Relaxed structures from a DFT study of a Ga vacancy near the interface of SiO2 on GaN(1-100)

They can include metastable forms and reference structures, such as a clean host or a free molecule. Learned potentials proposed many of the starting structures, and made any amorphous part.

A periodic cell (Ga79H4N80O70Si35, charge -1), relaxed in r2SCAN:
268
Lattice="12.7344 0 0 0 10.3688 0 -0.7418 0.9081 25.2844" pbc="T T T"
N 10.928 4.495 0.486
N 10.609 9.71 0.537
N 1.703 9.926 0.495
N 4.556 4.798 0.634
Ga 10.911 7.893 0.601
Ga 1.388 8.083 0.562
Ga 10.953 2.421 0.747
N 7.702 4.542 0.732
Ga 7.763 7.979 0.664
Ga 4.585 2.841 0.828
N 1.35 4.479 0.8
Ga 4.533 8.03 0.771
N 7.675 9.942 0.844
N 4.662 9.975 0.757
Ga 1.354 2.438 0.897
Ga 7.745 2.634 0.991
Ga 12.475 5.329 1.452
N 12.553 7.299 1.529
Ga 9.345 5.284 1.553
Ga 2.929 5.411 1.583
Ga 6.163 5.401 1.649
N 9.335 7.219 1.64
Ga 9.355 0.101 1.685
Ga 3.013 0.187 1.656
N 6.16 7.341 1.665
N 2.909 7.353 1.661
Ga 6.152 0.229 1.787
N 3.04 2.146 1.77
N 9.385 2.064 1.811
N 6.113 2.17 1.862
N 12.519 1.773 2.034
N 12.526 0.313 3.036
Ga 12.53 7.785 3.326
N 12.499 4.817 3.397
Ga 9.344 7.963 3.434
Ga 3.007 2.871 3.536
N 2.982 4.82 3.458
N 6.149 4.793 3.507
N 9.335 4.77 3.45
Ga 2.945 8.023 3.462
Ga 6.159 7.994 3.491
N 9.356 9.915 3.531
N 2.969 9.972 3.502
Ga 6.151 2.839 3.618
Ga 9.347 2.828 3.557
Ga 12.513 2.874 3.597
N 6.151 9.94 3.588
Ga 1.352 0.394 4.255
Ga 10.97 0.367 4.267
Ga 4.544 0.249 4.435
Ga 7.771 0.226 4.43
Ga 1.371 5.426 4.357
Ga 7.757 5.433 4.391
Ga 10.921 5.417 4.368
Ga 4.555 5.459 4.401
N 1.341 7.417 4.394
N 4.539 7.4 4.423
N 7.761 7.374 4.423
N 10.97 7.401 4.373
N 4.557 2.204 4.498
N 7.762 2.186 4.484
N 1.422 2.324 4.479
N 10.906 2.294 4.518
N 1.349 10.037 6.133
N 10.971 10.025 6.145
N 7.761 4.812 6.249
N 10.934 4.849 6.24
N 1.364 4.855 6.229
Ga 4.548 8.049 6.25
Ga 7.754 8.04 6.243
Ga 1.363 8.085 6.22
Ga 10.962 8.075 6.205
Ga 1.386 2.899 6.285
Ga 4.56 2.868 6.291
Ga 7.763 2.855 6.286
Ga 10.919 2.894 6.309
N 4.557 4.824 6.255
N 4.548 9.995 6.271
N 7.758 9.988 6.274
Ga -0.206 0.291 7.115
Ga 2.936 0.277 7.124
Ga 9.376 0.271 7.12
Ga 2.958 5.484 7.147
N 9.374 7.423 7.145
Ga 6.151 0.268 7.154
N 2.965 2.229 7.185
N 6.165 2.224 7.191
N 9.343 2.224 7.224
N 12.521 2.245 7.186
Ga 6.164 5.457 7.155
Ga 9.347 5.472 7.164
Ga 12.517 5.493 7.161
N -0.2 7.443 7.195
N 2.942 7.436 7.189
N 6.146 7.407 7.169
Ga -0.224 2.878 9.001
Ga 2.968 2.874 8.988
Ga 6.167 2.873 9.005
Ga 9.336 2.87 9.044
N -0.222 4.838 9.004
N 2.954 4.835 8.985
N 6.17 4.827 9.005
N 9.351 4.823 9.011
Ga -0.182 8.066 9.046
Ga 2.951 8.066 9.044
Ga 6.142 8.05 8.998
Ga 9.373 8.057 8.975
N -0.206 10.012 8.967
N 2.946 10.008 8.971
N 6.145 9.998 8.984
N 9.362 10.01 8.971
N 1.371 2.216 9.874
N 4.568 2.217 9.881
Ga 7.767 5.442 9.942
Ga 1.369 5.495 9.915
Ga 4.559 5.476 9.881
N 7.767 7.395 9.856
N 10.954 7.407 9.949
Ga 1.375 10.62 9.924
Ga 4.544 10.626 9.894
Ga 10.948 10.647 9.898
Ga 7.742 10.656 9.863
N 7.739 2.242 9.973
N 10.932 2.238 9.958
Ga 10.928 5.452 9.957
N 4.544 7.426 9.976
N 1.397 7.439 10.078
Ga 1.379 2.904 11.645
Ga 7.774 8.064 11.64
Ga 4.553 2.877 11.67
N 4.561 4.836 11.687
N 1.358 4.867 11.726
N 4.526 9.989 11.719
N 7.724 10.009 11.668
N 10.949 9.986 11.721
Ga 7.713 2.865 11.825
Ga 10.941 2.881 11.79
N 7.786 4.808 11.807
N 10.906 4.829 11.812
Ga 10.956 8.036 11.771
Ga 4.57 8.056 11.839
N 1.381 9.966 11.754
Ga 1.406 8.045 12.01
N 2.951 2.256 12.528
N -0.16 2.177 12.616
N 6.248 7.364 12.606
Ga 9.325 10.615 12.589
N 6.086 2.168 12.722
N 9.337 2.179 12.656
Ga 2.981 5.444 12.656
Ga 6.146 5.406 12.661
N 9.32 7.449 12.653
Ga -0.204 10.575 12.694
Ga 2.958 10.643 12.715
Ga 6.132 10.575 12.655
Ga -0.216 5.397 12.761
Ga 9.342 5.465 12.82
N -0.246 7.351 12.914
N 3.097 7.398 13.108
H 9.364 2.447 13.642
Si 0.038 2.782 14.249
Si 2.897 2.891 14.169
O 5.999 4.431 14.192
O 2.887 4.478 14.158
O 6.087 9.567 14.183
O 9.162 9.806 14.189
H 2.886 10.305 14.191
Si 5.76 2.858 14.328
O -0.195 4.364 14.266
Si 6.367 7.995 14.252
Si 9.214 8.21 14.257
O -0.225 9.64 14.273
Si 12.147 8.101 14.522
O 9.473 5.028 14.591
O 1.511 2.329 14.79
O 4.275 2.384 14.831
O 5.207 7.101 14.943
Si 3.626 7.498 14.887
O 7.824 7.629 14.89
O 10.599 7.781 14.947
O 11.659 1.919 15.04
O 6.683 2.143 15.407
O 3.675 8.931 15.685
O 2.843 6.459 15.841
O 0.152 7.401 15.768
Si 9.376 4.684 16.161
O 7.917 4.104 16.512
Si 11.377 2.256 16.593
O 10.395 3.506 16.596
Si 7.286 2.665 16.808
O 8.258 1.43 17.098
O 9.643 5.843 17.248
O 0.047 2.671 17.26
Si 3.89 9.164 17.295
O 10.783 0.983 17.383
Si 0.084 7.59 17.393
Si 2.779 6.411 17.476
O 0.384 9.168 17.597
O 2.785 10.29 17.669
O 1.237 6.585 17.933
O 6.306 2.903 18.048
O 3.63 7.702 17.962
O 5.286 9.623 17.996
O 3.406 5.082 18.141
Si 9.36 1.014 18.164
O 11.475 7.275 18.213
Si 1.434 9.977 18.509
Si 10.12 6.496 18.643
O 9.025 9.951 18.747
Si 0.427 2.489 18.822
O 0.826 0.959 19.103
O 1.622 3.477 19.13
O 8.911 7.446 19.128
O 9.395 2.168 19.298
O 4.135 2.765 19.31
Si 3.104 4 19.325
Si 5.721 2.53 19.499
Si 5.626 9.822 19.603
O 11.914 2.911 19.73
O 1.833 8.975 19.681
O 6.033 0.995 19.845
Si 8.552 8.85 19.82
O 10.433 5.551 19.945
O 6.938 8.953 20.029
Si 10.577 2.321 20.405
O 4.31 9.515 20.513
O 6.349 3.416 20.701
O 3.19 4.621 20.8
Si 2.913 8.728 20.841
O 10.904 0.837 20.904
O 3.3 7.177 20.86
O 8.169 5.278 21.171
O 5.503 5.836 21.205
O 9.438 9.035 21.169
Si 9.766 5.001 21.336
O 10.054 3.409 21.463
Si 6.68 4.762 21.536
Si 3.903 5.861 21.514
O 12.079 8.932 21.739
Si 10.728 9.845 21.769
O 2.073 9.075 22.157
O 10.381 5.627 22.725
Si 0.581 9.237 22.793
O 6.643 4.611 23.15
O 3.505 5.764 23.087
O 0.346 10.828 23.091
O 10.515 10.335 23.272
O 8.182 11.095 23.649
O 2.692 1.001 23.669
O 5.451 11.108 23.803
O 8.308 6.417 23.981
O 0.518 8.352 24.134
Si 9.915 6.27 24.153
O 5.65 6.747 24.16
Si 9.71 0.923 24.278
Si 1.151 1.223 24.256
Si 6.895 5.743 24.277
Si 4.053 1.311 24.438
O 10.127 2.495 24.418
Si 4.048 6.574 24.369
O 10.472 7.728 24.418
H 7.121 8.643 24.447
Si 6.883 1.165 24.485
O 0.764 2.788 24.458
O 3.497 8.059 24.491
O 4.14 2.906 24.567
O 7.009 2.733 24.692
H 0.639 5.56 25.074

A periodic cell (Ga79H4N80O70Si35, charge +1), relaxed in r2SCAN:
268
Lattice="12.7344 0 0 0 10.3688 0 -0.7418 0.9081 25.2844" pbc="T T T"
N 10.892 4.664 0.418
N 10.54 9.753 0.513
N 1.734 9.975 0.46
Ga 10.923 2.648 0.605
N 4.576 4.864 0.621
Ga 10.931 7.918 0.623
Ga 1.367 8.089 0.587
Ga 1.42 2.77 0.672
N 7.709 4.614 0.693
N 1.406 4.756 0.655
Ga 7.749 8.02 0.666
Ga 4.606 2.911 0.796
Ga 4.541 8.085 0.774
N 4.637 10.038 0.76
N 7.683 9.988 0.844
Ga 7.741 2.707 0.944
Ga 9.341 5.338 1.537
Ga 12.481 5.402 1.458
N 12.534 2.395 1.608
Ga 6.172 5.444 1.64
Ga 2.968 5.496 1.581
N 9.329 7.286 1.633
N 12.543 7.383 1.588
Ga 9.346 0.213 1.722
Ga 2.993 0.315 1.682
N 9.404 2.144 1.737
N 3.003 2.255 1.682
N 2.917 7.443 1.666
N 6.16 7.391 1.663
Ga 6.147 0.286 1.802
N 6.119 2.217 1.829
Ga 12.517 2.828 3.449
N 2.974 4.831 3.428
N 9.345 4.774 3.421
N 12.507 4.814 3.363
Ga 12.527 8.027 3.419
Ga 9.373 2.826 3.525
Ga 2.974 2.877 3.499
N 6.153 4.817 3.485
Ga 2.943 8.045 3.493
Ga 6.159 8.014 3.504
Ga 9.348 7.973 3.461
N 9.343 9.932 3.526
N 2.977 10.004 3.491
Ga 6.153 2.868 3.601
N 12.529 9.929 3.638
N 6.149 9.965 3.58
Ga 1.361 5.443 4.343
Ga 7.762 0.239 4.448
Ga 10.94 0.246 4.401
Ga 1.378 0.281 4.383
Ga 4.549 0.267 4.449
N 1.375 2.229 4.397
N 7.773 2.196 4.449
N 10.957 2.196 4.43
Ga 7.765 5.432 4.387
Ga 10.935 5.424 4.352
Ga 4.551 5.46 4.395
N 1.363 7.393 4.413
N 4.543 7.407 4.416
N 7.757 7.377 4.416
N 10.949 7.37 4.393
N 4.543 2.22 4.456
Ga 1.367 2.855 6.233
N 1.365 4.809 6.197
N 4.558 4.812 6.234
N 7.759 4.798 6.23
N 10.934 4.799 6.206
Ga 10.952 8.018 6.237
N 1.382 9.988 6.242
Ga 7.764 2.846 6.272
Ga 10.935 2.844 6.253
Ga 4.556 2.861 6.273
Ga 1.37 8.032 6.251
Ga 4.547 8.032 6.262
Ga 7.754 8.021 6.256
N 4.55 9.983 6.269
N 7.751 9.973 6.274
N 10.936 9.973 6.259
Ga 2.953 5.447 7.14
Ga 2.965 0.262 7.172
N 2.957 2.211 7.152
N 6.161 2.208 7.165
N 9.349 2.204 7.19
N 12.52 2.203 7.161
Ga 6.163 5.44 7.152
Ga 9.35 5.432 7.158
Ga 12.516 5.44 7.15
N -0.201 7.393 7.203
N 2.954 7.4 7.2
N 6.146 7.391 7.166
N 9.36 7.383 7.157
Ga -0.207 10.62 7.164
Ga 6.149 10.623 7.164
Ga 9.343 10.621 7.171
Ga -0.229 2.846 8.989
Ga 9.337 2.845 9.03
Ga 2.959 2.852 8.975
Ga 6.164 2.852 8.996
N -0.225 4.802 8.991
N 2.951 4.807 8.972
N 6.166 4.804 8.99
N 9.348 4.794 8.998
Ga 6.139 8.024 9.009
Ga 9.366 8.022 8.992
N -0.208 9.973 8.998
N 2.954 9.978 8.999
N 6.141 9.975 8.986
N 9.347 9.978 8.998
Ga -0.184 8.023 9.062
Ga 2.952 8.031 9.062
N 1.368 2.184 9.861
N 4.563 2.193 9.866
N 10.929 2.206 9.944
Ga 4.555 5.449 9.879
Ga 7.763 5.414 9.941
Ga 1.365 5.463 9.912
N 7.759 7.366 9.861
Ga 1.376 10.593 9.94
Ga 4.553 10.607 9.911
Ga 7.731 10.634 9.883
Ga 10.939 10.618 9.918
N 7.736 2.219 9.956
Ga 10.925 5.42 9.955
N 4.546 7.399 9.98
N 10.948 7.374 9.952
N 1.396 7.408 10.08
Ga 1.368 2.875 11.641
Ga 4.549 2.853 11.668
N 1.353 4.835 11.719
N 4.555 4.808 11.68
Ga 7.767 8.037 11.651
N 4.525 9.961 11.731
N 7.717 9.983 11.677
N 10.942 9.955 11.729
Ga 7.708 2.84 11.822
Ga 10.934 2.853 11.785
N 7.778 4.781 11.797
N 10.901 4.799 11.803
Ga 10.951 8.004 11.78
N 1.38 9.934 11.767
Ga 4.567 8.023 11.853
Ga 1.405 8.009 12.027
N 2.945 2.225 12.518
N -0.169 2.146 12.61
N 9.331 2.152 12.648
N 6.242 7.337 12.613
Ga 9.319 10.588 12.603
N 6.083 2.143 12.721
Ga 2.976 5.415 12.657
Ga 6.141 5.381 12.66
N 9.314 7.423 12.653
Ga -0.214 10.549 12.704
Ga 2.957 10.625 12.703
Ga 6.134 10.553 12.674
Ga -0.222 5.367 12.76
Ga 9.336 5.441 12.813
N -0.25 7.32 12.911
N 3.091 7.37 13.107
H 9.36 2.428 13.633
Si 0.028 2.752 14.248
Si 2.885 2.863 14.167
O 2.871 4.448 14.155
O 5.976 4.41 14.185
O 6.081 9.54 14.191
O 9.152 9.777 14.195
H 2.892 10.259 14.188
Si 5.748 2.837 14.333
O -0.198 4.333 14.258
Si 6.363 7.968 14.265
Si 9.21 8.181 14.264
O -0.218 9.608 14.272
Si 12.146 8.07 14.525
O 9.46 5.018 14.579
O 1.502 2.286 14.778
O 4.262 2.347 14.818
Si 3.618 7.477 14.896
O 7.821 7.599 14.895
O 10.599 7.755 14.945
O 11.644 1.9 15.042
O 5.199 7.081 14.952
O 6.663 2.137 15.425
O 3.662 8.925 15.673
O 0.158 7.369 15.763
O 2.841 6.441 15.853
Si 9.355 4.689 16.152
O 7.891 4.122 16.5
Si 11.361 2.266 16.59
O 10.367 3.506 16.583
Si 7.273 2.681 16.817
O 8.257 1.456 17.107
O 0.028 2.707 17.248
O 9.629 5.855 17.231
Si 3.882 9.176 17.287
O 10.781 1.003 17.407
Si 0.088 7.583 17.386
Si 2.778 6.414 17.49
O 0.39 9.164 17.566
O 2.78 10.305 17.653
O 1.237 6.586 17.947
O 3.62 7.718 17.96
O 5.277 9.639 17.992
O 6.311 2.923 18.073
Si 9.354 1.045 18.177
O 3.418 5.1 18.173
O 11.47 7.29 18.199
Si 1.421 9.993 18.481
Si 10.112 6.518 18.617
Si 0.419 2.507 18.803
O 9.013 9.99 18.775
O 0.795 0.968 19.071
O 1.63 3.471 19.116
O 8.913 7.473 19.119
O 9.39 2.206 19.309
O 4.14 2.78 19.346
Si 3.101 4.006 19.339
Si 5.725 2.538 19.517
Si 5.619 9.833 19.597
O 11.923 2.935 19.737
O 1.811 9.008 19.677
Si 8.536 8.867 19.816
O 6.033 1.001 19.859
O 10.426 5.573 19.923
O 6.925 8.956 20.033
Si 10.579 2.363 20.403
O 4.3 9.528 20.512
O 6.354 3.416 20.736
O 3.156 4.625 20.824
O 3.276 7.189 20.845
Si 2.901 8.742 20.815
O 10.893 0.876 20.921
O 8.157 5.308 21.158
O 5.48 5.842 21.206
O 9.421 9.054 21.18
Si 9.756 5.042 21.309
O 10.067 3.456 21.475
Si 6.673 4.785 21.527
Si 3.878 5.876 21.503
O 12.06 8.948 21.748
Si 10.712 9.869 21.747
O 2.063 9.078 22.15
O 10.351 5.713 22.699
Si 0.576 9.255 22.768
O 3.49 5.816 23.089
O 0.338 10.855 23.066
O 6.663 4.68 23.157
O 10.515 10.368 23.268
O 8.155 11.094 23.634
O 2.705 0.982 23.653
O 5.44 11.124 23.816
O 8.279 6.581 23.939
Si 9.884 6.416 24.087
O 5.639 6.844 24.136
Si 9.676 0.977 24.199
Si 1.176 1.287 24.162
Si 6.893 5.851 24.237
O 0.517 8.416 24.15
Si 4.042 6.644 24.347
Si 4.053 1.357 24.425
O 10.116 2.516 24.383
O 0.807 2.835 24.352
O 10.475 7.861 24.378
H 7.113 8.724 24.444
Si 6.868 1.201 24.47
O 4.112 2.948 24.535
O 3.471 8.122 24.501
O 7.012 2.764 24.661
H 0.694 6.003 24.972

A periodic cell (Ga79H4N80O70Si35, charge +2, net moment 1 μB), relaxed in r2SCAN:
268
Lattice="12.7344 0 0 0 10.3688 0 -0.7418 0.9081 25.2844" pbc="T T T"
N 10.878 4.684 0.415
N 10.607 9.792 0.525
N 1.669 9.98 0.471
Ga 10.873 2.686 0.565
Ga 1.438 2.783 0.628
N 1.395 4.752 0.644
N 4.561 4.854 0.606
Ga 10.922 7.935 0.628
Ga 1.358 8.084 0.583
N 7.7 4.612 0.696
Ga 7.741 8.025 0.672
Ga 4.596 2.897 0.789
Ga 4.529 8.083 0.781
N 4.621 10.033 0.778
Ga 7.725 2.7 0.94
N 7.681 9.992 0.86
Ga 12.473 5.41 1.447
Ga 9.329 5.353 1.536
N 12.517 2.434 1.574
Ga 6.157 5.439 1.632
Ga 2.957 5.494 1.571
N 9.329 7.293 1.632
N 12.534 7.377 1.583
Ga 9.34 0.208 1.703
Ga 2.978 0.297 1.665
N 9.395 2.147 1.731
N 2.985 2.244 1.675
N 2.903 7.43 1.664
N 6.148 7.382 1.667
Ga 6.139 0.27 1.798
N 6.105 2.209 1.829
N 2.964 4.814 3.426
N 9.334 4.765 3.423
N 12.496 4.793 3.362
Ga 12.518 7.948 3.413
Ga 9.358 2.82 3.511
Ga 12.506 2.828 3.455
Ga 2.965 2.864 3.483
N 6.14 4.805 3.486
Ga 2.93 8.026 3.482
Ga 6.148 7.999 3.499
Ga 9.338 7.962 3.451
N 9.331 9.923 3.522
N 2.965 9.988 3.49
Ga 6.14 2.855 3.595
N 6.137 9.95 3.589
N 12.517 9.867 3.721
Ga 1.353 5.422 4.334
Ga 10.924 5.408 4.345
Ga 4.54 0.249 4.438
Ga 7.749 0.224 4.436
Ga 10.886 0.238 4.421
Ga 1.405 0.27 4.404
N 1.361 2.21 4.394
N 10.946 2.18 4.427
Ga 4.538 5.446 4.385
Ga 7.754 5.42 4.377
N 1.355 7.368 4.422
N 4.529 7.391 4.422
N 7.748 7.364 4.42
N 10.936 7.352 4.401
N 4.527 2.203 4.459
N 7.763 2.182 4.452
Ga 1.355 2.837 6.225
Ga 10.923 2.827 6.246
N 1.354 4.788 6.203
N 4.546 4.795 6.241
N 7.749 4.781 6.236
N 10.923 4.778 6.214
Ga 1.359 8.01 6.244
Ga 7.746 8.003 6.244
Ga 10.936 7.998 6.23
Ga 4.543 2.842 6.263
Ga 7.755 2.828 6.263
Ga 4.536 8.014 6.252
N 1.369 9.969 6.253
N 4.537 9.966 6.277
N 7.744 9.956 6.279
N 10.919 9.954 6.267
Ga 2.941 5.43 7.129
Ga 6.153 5.422 7.138
Ga 12.505 5.422 7.141
Ga 6.143 10.604 7.146
N 2.944 2.192 7.162
N 6.149 2.19 7.174
N 9.339 2.186 7.199
N 12.509 2.185 7.168
Ga 9.34 5.415 7.151
N -0.212 7.375 7.213
N 2.942 7.383 7.212
N 6.135 7.372 7.171
N 9.348 7.366 7.169
Ga 2.951 10.61 7.165
Ga 9.331 10.601 7.176
Ga 12.509 10.601 7.155
Ga -0.246 2.835 8.979
Ga 2.948 2.84 8.965
Ga 6.162 2.838 8.985
Ga 9.329 2.829 9.023
N -0.232 4.789 9.003
N 2.94 4.793 8.983
N 6.158 4.787 9
N 9.34 4.778 9.011
Ga 2.94 8.015 9.049
Ga 6.139 8.001 8.991
Ga 9.355 8.006 8.987
N -0.232 9.954 9.011
N 2.946 9.967 9.023
N 6.14 9.954 8.993
N 9.329 9.962 9.023
Ga -0.207 8.002 9.051
N 1.358 2.173 9.877
N 4.554 2.177 9.883
Ga 4.547 5.432 9.861
Ga 7.757 5.397 9.935
Ga 1.354 5.452 9.904
N 7.748 7.349 9.875
Ga 1.339 10.586 9.895
Ga 4.565 10.595 9.864
Ga 7.721 10.619 9.891
Ga 10.92 10.607 9.924
N 7.725 2.202 9.972
N 10.919 2.194 9.957
Ga 10.916 5.407 9.953
N 4.538 7.385 9.983
N 10.936 7.362 9.969
N 1.385 7.399 10.095
Ga 1.326 2.891 11.633
Ga 7.77 8.017 11.647
Ga 4.574 2.862 11.66
N 1.344 4.837 11.733
N 4.548 4.803 11.685
N 7.687 9.964 11.709
Ga 7.715 2.829 11.819
Ga 10.919 2.849 11.783
N 7.776 4.769 11.815
N 10.899 4.794 11.817
Ga 4.569 7.978 11.821
Ga 10.936 7.994 11.784
N 1.362 9.918 11.805
N 4.535 9.936 11.765
N 10.93 9.946 11.755
Ga 1.367 7.974 12.005
Ga 2.944 10.72 12.354
N 2.938 2.226 12.53
N -0.178 2.147 12.623
N 6.235 7.32 12.629
Ga 9.308 10.584 12.613
N 6.077 2.127 12.742
N 9.325 2.143 12.664
Ga 6.142 5.344 12.66
Ga 2.965 5.378 12.652
N 9.301 7.421 12.672
Ga -0.251 10.561 12.73
Ga 6.143 10.55 12.694
Ga -0.241 5.364 12.78
Ga 9.339 5.435 12.822
N -0.258 7.322 12.937
N 3.094 7.365 13.095
H 9.356 2.416 13.65
Si 2.879 2.847 14.197
O 2.903 4.433 14.181
O 5.925 4.388 14.198
O 9.054 9.78 14.203
Si 0.024 2.746 14.262
O -0.143 4.333 14.277
Si 6.357 7.891 14.269
Si 9.195 8.189 14.271
O 5.909 9.478 14.258
O -0.173 9.621 14.293
Si 5.736 2.812 14.352
Si 12.145 8.093 14.546
O 9.528 5.078 14.594
O 1.502 2.237 14.773
O 4.246 2.267 14.814
Si 3.608 7.432 14.816
O 7.803 7.6 14.916
O 5.173 7.041 14.979
O 10.59 7.818 14.956
H 4.718 9.445 15.024
O 11.63 1.913 15.053
O 6.632 2.103 15.451
O 3.844 9.063 15.534
O 2.736 6.578 15.823
O 0.132 7.409 15.804
Si 9.381 4.713 16.159
O 7.911 4.108 16.402
Si 11.379 2.294 16.61
O 10.405 3.549 16.607
Si 7.307 2.685 16.807
O 8.306 1.471 17.076
O 0.07 2.725 17.222
O 9.585 5.871 17.256
Si 3.895 9.273 17.305
O 10.813 1.031 17.431
Si 0.04 7.644 17.424
Si 2.747 6.486 17.477
O 2.695 10.314 17.477
O 0.303 9.232 17.61
O 3.669 7.778 17.827
O 1.238 6.697 17.983
O 5.254 9.766 17.999
O 6.375 2.965 18.07
O 3.407 5.168 18.104
Si 9.374 1.057 18.183
O 11.433 7.304 18.214
Si 1.399 10.049 18.455
Si 10.079 6.526 18.649
O 9.017 9.988 18.735
Si 0.441 2.572 18.793
O 0.877 1.047 19.071
O 1.627 3.572 19.094
O 8.882 7.484 19.143
O 4.148 2.836 19.234
O 9.384 2.214 19.314
Si 3.118 4.069 19.293
Si 5.729 2.608 19.5
O 1.903 9.063 19.594
Si 5.627 9.911 19.632
O 11.915 2.969 19.689
Si 8.538 8.899 19.817
O 6.033 1.076 19.87
O 10.425 5.585 19.936
O 6.921 9.013 20.011
Si 10.592 2.379 20.395
O 4.308 9.589 20.521
O 6.311 3.492 20.719
O 3.231 4.677 20.769
O 3.312 7.231 20.77
Si 2.915 8.778 20.807
O 10.937 0.885 20.871
O 8.172 5.311 21.166
O 5.518 5.928 21.209
O 9.415 9.108 21.169
Si 9.768 5.051 21.335
O 10.093 3.465 21.472
Si 6.676 4.834 21.54
Si 3.914 5.936 21.481
O 12.048 8.954 21.738
Si 10.721 9.904 21.742
O 2.036 9.073 22.106
O 10.359 5.729 22.712
Si 0.561 9.254 22.77
O 3.483 5.867 23.048
O 0.337 10.853 23.05
O 6.646 4.692 23.158
O 10.52 10.435 23.242
O 2.684 0.946 23.688
O 8.162 11.086 23.677
O 5.431 11.108 23.834
O 8.269 6.58 23.929
Si 9.875 6.444 24.096
O 5.627 6.846 24.139
O 0.517 8.406 24.14
Si 9.689 1.014 24.213
Si 1.148 1.278 24.174
Si 6.884 5.858 24.248
O 10.081 2.57 24.348
O 0.8 2.837 24.321
Si 4.031 6.653 24.343
Si 4.038 1.334 24.444
O 10.449 7.898 24.363
Si 6.86 1.193 24.492
O 4.086 2.93 24.53
O 3.459 8.129 24.5
H 7.092 8.722 24.453
O 6.98 2.763 24.656
H 0.677 6.023 24.97
